## Sc6Fe2Co in Immm
DFT-r2SCAN results
average Sc Bader charge: 1.13 e
average Fe Bader charge: -2.02 e
average Co Bader charge: -2.76 e

## Au4Sb in #74
DFT-r2SCAN results
average Au Bader charge: -0.15 e
average Sb Bader charge: 0.62 e

## AlPd6Sb2 in #189
DFT-r2SCAN results
average Pd Bader charge: -0.48 e
average Al Bader charge: 1.91 e
average Sb Bader charge: 0.49 e

## Zn2Zr6Sc in #12
DFT-r2SCAN results
average Sc Bader charge: 1.33 e
average Zr Bader charge: 0.27 e
average Zn Bader charge: -1.48 e

## Cu4PdSr2Si3 in #115
DFT-r2SCAN results
average Sr Bader charge: 1.37 e
average Pd Bader charge: -0.55 e
average Cu Bader charge: -0.29 e
average Si Bader charge: -0.35 e

## matlockite-type YOCl
DFT-r2SCAN results
average Y Bader charge: 2.22 e
average O Bader charge: -1.41 e
average Cl Bader charge: -0.81 e

## ScPdAuSn in F-43m
DFT-r2SCAN results
average Sc Bader charge: 1.63 e
average Pd Bader charge: -0.85 e
average Au Bader charge: -1.10 e
average Sn Bader charge: 0.32 e

## In5Ni3La2 in #36
DFT-r2SCAN results
average La Bader charge: 1.35 e
average Ni Bader charge: -0.73 e
average In Bader charge: -0.10 e